KSc(CO3)2 (R-3c, No. 167) was studied in DFT (r2SCAN), where its shear modulus equals 24 GPa and its Young's modulus equals 63 GPa.
Within DFT (r2SCAN), Na2TcN (Immm, No. 71) is found to have a shear modulus of 30 GPa and a Young's modulus of 72 GPa.
Within DFT (r2SCAN), Hf2ZrC3 (Immm, No. 71) is found to have a shear modulus of 187 GPa and a Young's modulus of 446 GPa.
Within DFT (r2SCAN), Sr3LaTa3O11(O2) (P1, No. 1) is found to have a shear modulus of 62 GPa and a Young's modulus of 161 GPa.
Within DFT (r2SCAN), K5Cu10Mg2Sb4Se2F7 (I4/mmm) is found to have a shear modulus of 31 GPa and a Young's modulus of 80 GPa.
TmAu2 (I4/mmm, No. 139) was studied in DFT (r2SCAN), where its shear modulus equals 46 GPa and its Young's modulus equals 123 GPa.
Within DFT (r2SCAN), Zr11NbSn6 (P-31m, No. 162) is found to have a shear modulus of 54 GPa and a Young's modulus of 141 GPa.
Within r2SCAN+rVV10, Y2ZnSe4 spinel is found to have a shear modulus of 26 GPa and a Young's modulus of 68 GPa.
Within DFT (r2SCAN), GaVO4 (C2/m, No. 12) is found to have a shear modulus of 49 GPa and a Young's modulus of 133 GPa.
In experiments on Au (Fm-3m), the shear modulus is 27.5 GPa and the Young's modulus is 80 GPa. 4H-Au (P63/mmc, No. 194) was studied in r2SCAN+rVV10, where its shear modulus equals 21 GPa and its Young's modulus equals 62 GPa.
Ta6Ru7 (P-1) was studied in DFT (r2SCAN), where its shear modulus equals 95 GPa and its Young's modulus equals 255 GPa.
BaSc7Sb4S4 (Pmmm, No. 47) was studied in DFT-PBEsol, where its shear modulus equals 43 GPa and its Young's modulus equals 110 GPa.
Within DFT (r2SCAN), AgHg2InS4 (I-42m, No. 121) is found to have a shear modulus of 15 GPa and a Young's modulus of 40 GPa.
Within DFT (r2SCAN), PtGaGe (F-43m) is found to have a shear modulus of 24 GPa and a Young's modulus of 68 GPa.
CsY3Zr5N9 (P3m1, No. 156) was studied in DFT (r2SCAN), where its shear modulus equals 106 GPa and its Young's modulus equals 264 GPa.
Within DFT-PBEsol, Ba3SrSi2 (P21/m, No. 11) is found to have a shear modulus of 15 GPa and a Young's modulus of 38 GPa.